{"compound": "orthorhombic ordered Rb0.5Na0.5Mg0.5Cd0.5Bi", "space_group": "Pmm2, orthorhombic", "method": "GGA-PBEsol", "formation enthalpy [eV per atom]": -0.4}
{"compound": "orthorhombic ordered Mg3Si0.5Ge1.5", "space_group": "Imma, orthorhombic", "method": "GGA-PBEsol", "formation enthalpy [eV per atom]": -0.1}